Simulation summary

r²SCAN run on CaY2Ge [R-3m], no spin finished: calculated density = 3.43 g/cm^3, cohesive energy = 3.91 eV per atom, DOS at EF = 1.012 per eV per atom
r²SCAN run on BeAs2 [C2221] finished: calculated density = 4.29 g/cm^3, energy above the convex hull of competing phases = 60 meV per atom, cohesive energy = 3.36 eV per atom
r²SCAN run on N₃Sc₂Ti [No. 71] finished: calculated density = 4.68 g/cm^3, energy above the convex hull of competing phases = 12 meV per atom, cohesive energy = 6.61 eV per atom, DOS at EF = 0.24 per eV per atom
r2SCAN+rVV10 run on Na₂S₃Sn [No. 12] finished: calculated density = 3.46 g/cm^3, cohesive energy = 3.55 eV per atom; vs measured: Na2S3Sn (α (low-temperature), monoclinic, C2/c): density 3.43 g/cm³ (calculated from X-ray cell)
r²SCAN run on Be₂N₂Zn [No. 166] finished: calculated density = 4.17 g/cm^3, energy above the convex hull of competing phases = 111 meV per atom, cohesive energy = 4.44 eV per atom
r²SCAN run on CsLi₂PS₄ [No. 121] finished: calculated density = 2.61 g/cm^3, cohesive energy = 3.46 eV per atom
r2SCAN+rVV10 run on GeNiSc [No. 62] finished: calculated density = 6.40 g/cm^3, energy above the convex hull of competing phases = -64 meV per atom, cohesive energy = 5.26 eV per atom, DOS at EF = 0.43 per eV per atom
r²SCAN run on Cs2SrPbF6 [Pc] finished: calculated density = 5.14 g/cm^3, cohesive energy = 4.31 eV per atom
r2SCAN+rVV10 run on NaCaIn2Se4 [I-4m2] finished: calculated density = 5.22 g/cm^3, energy above the convex hull of competing phases = 78 meV per atom, cohesive energy = 3.61 eV per atom, DOS at EF = 0.20 per eV per atom
GGA-PBE run on CsPt2Bi2 [I4/mmm] finished: calculated density = 9.54 g/cm^3, energy above the convex hull of competing phases = 46 meV per atom, cohesive energy = 3.62 eV per atom, DOS at EF = 0.49 per eV per atom
r2SCAN+rVV10 run on Cu2PdSn [F-43m] finished: calculated density = 10.01 g/cm^3, energy above the convex hull of competing phases = 103 meV per atom, cohesive energy = 4.21 eV per atom, DOS at EF = 0.30 per eV per atom
r²SCAN run on tetragonal BaNi2As2 [I4/mmm] finished: calculated density = 6.68 g/cm^3, energy above the convex hull of competing phases = -7 meV per atom, cohesive energy = 4.16 eV per atom, DOS at EF = 0.70 per eV per atom
r²SCAN run on InNi₂Tm [No. 225] finished: calculated density = 10.28 g/cm^3, energy above the convex hull of competing phases = 68 meV per atom, DOS at EF = 0.59 per eV per atom
r²SCAN run on CaO₈Re₂ [No. 164] finished: calculated density = 4.37 g/cm^3, energy above the convex hull of competing phases = 17 meV per atom, cohesive energy = 5.79 eV per atom; vs measured: CaO8Re2 (phase not stated): density 4.94 g/cm³
r²SCAN run on Ge₃O₂₅P₆Si₂ [No. 163] finished: calculated density = 3.14 g/cm^3, energy above the convex hull of competing phases = 0 meV per atom, cohesive energy = 5.45 eV per atom
r2SCAN+rVV10 run on Si2P6O3F2 [P2] finished: calculated density = 2.06 g/cm^3, energy above the convex hull of competing phases = 48 meV per atom, cohesive energy = 4.83 eV per atom
r²SCAN run on AcCuO3 [Pm-3m] finished: calculated density = 9.38 g/cm^3, cohesive energy = 5.47 eV per atom, DOS at EF = 0.068 per eV per atom
r2SCAN+rVV10 run on AcBrO [No. 129] finished: calculated density = 7.77 g/cm^3, energy above the convex hull of competing phases = -215 meV per atom, cohesive energy = 6.07 eV per atom; vs measured: density 7.9 g/cm³ (tetragonal, 298 K)
GGA-PBEsol run on AuBaPbSn [No. 63] finished: calculated density = 9.24 g/cm^3, DOS at EF = 0.36 per eV per atom
r2SCAN+rVV10 run on Br₃Sb [No. 148] finished: calculated density = 4.24 g/cm^3, energy above the convex hull of competing phases = 12 meV per atom, cohesive energy = 2.44 eV per atom; vs measured: Br3Sb (phase not stated): density 4.35 g/cm³ (298 K), cohesive energy 2.25 eV per atom (heats of formation)
GGA-PBEsol run on Cl₂HgLi₂S [No. 36] finished: calculated density = 3.85 g/cm^3
r²SCAN run on Na₃₂O₁₅Pd [No. 123] finished: calculated density = 2.58 g/cm^3, energy above the convex hull of competing phases = 47 meV per atom, cohesive energy = 2.92 eV per atom
r2SCAN+rVV10 run on LaP₂Sr₂ [No. 164] finished: calculated density = 3.48 g/cm^3, energy above the convex hull of competing phases = 63 meV per atom, cohesive energy = 4.36 eV per atom, DOS at EF = 0.25 per eV per atom
r2SCAN+rVV10 run on rhombohedral GeSe finished: calculated density = 5.49 g/cm^3, cohesive energy = 3.57 eV per atom; vs measured: GeSe (Pnma): density 5.6 g/cm³, cohesive energy 642 kJ/mol, or 3.33 eV per atom (heats of formation)